Within LDA, CaTiO3 crystallized in a perovskite lattice ((110) film clamped to the lattice of SrRuO3, space group Pna21) (remark: not checked against measurements) is found to have a strain energy E_strain relative to the zero-stress cell of 52.8 meV per formula unit, an in-plane stress (σ_xx + σ_yy)/2 (tensile positive) of 6.3 GPa and a biaxial strain (positive = tensile) of 2.58 %. Within LDA, anatase TiO2 ((101) film at +1% biaxial strain, space group C2/m) (remark: not checked against measurements) is found to have a strain energy E_strain relative to the zero-stress cell of 6.5 meV per formula unit and an in-plane stress (σ_xx + σ_yy)/2 (tensile positive) of 3.0 GPa. CaHfO3 crystallized in a perovskite lattice (0% biaxial strain in the (001) film plane, Pnma symmetry) was studied in PBEsol (remark: not checked against measurements; functionals give different space groups), where its strain energy E_strain relative to the zero-stress cell equals 0.1 meV per formula unit and its in-plane stress (σ_xx + σ_yy)/2 (tensile positive) equals 0.1 GPa. rutile TiO2 ((100) film at 25% of the full misfit strain on IrO2, space group P42/mnm) was studied in LDA (remark: not checked against measurements), where its strain energy E_strain relative to the zero-stress cell equals 13.2 meV per formula unit, its in-plane stress (σ_xx + σ_yy)/2 (tensile positive) equals 3.7 GPa, its in-plane lattice-mismatch strain via basal parameter a (negative if compressive) equals -0.61 % and its ε_in-plane imposed through lattice constant c (tensile strain positive) equals 1.89 %. Ba-substituted perovskite SrTiO3 (4 Ba on Sr sites per 8 formula units) (one quasi-random cell, (001) film at +2% biaxial strain, space group Ama2) was studied in LDA (remark: not checked against measurements; for one orientation of the dopants), where its strain energy E_strain relative to the zero-stress cell equals 34.0 meV per formula unit and its in-plane stress (σ_xx + σ_yy)/2 (tensile positive) equals 4.3 GPa. Within PBEsol, Al-doped rutile TiO2 with 2 Al replacing Ti and 1 O vacancy per 8 formula units (coherent epitaxial (101) film on MoO2, most stable of the arrangements tested, P1 structure) (remark: not checked against measurements) is found to have a strain energy E_strain relative to the zero-stress cell of 110.8 meV per formula unit, an in-plane stress (σ_xx + σ_yy)/2 (tensile positive) of 10.5 GPa, an in-plane lattice-mismatch strain via basal parameter a (negative if compressive) of 6.54 % and an ε_in-plane imposed through lattice constant c (tensile strain positive) of -5.91 %. Within PBEsol, Ruddlesden-Popper Sr4Ti3O10 ((001) film at +2% biaxial strain, space group Aea2) (remark: not checked against measurements) is found to have a strain energy E_strain relative to the zero-stress cell of 120.2 meV per formula unit and an in-plane stress (σ_xx + σ_yy)/2 (tensile positive) of 4.0 GPa. Within PBEsol, perovskite SrTiO3 ((110) film at +1% biaxial strain, space group Cc) (remark: not checked against measurements) is found to have a strain energy E_strain relative to the zero-stress cell of 10.1 meV per formula unit and an in-plane stress (σ_xx + σ_yy)/2 (tensile positive) of 2.9 GPa.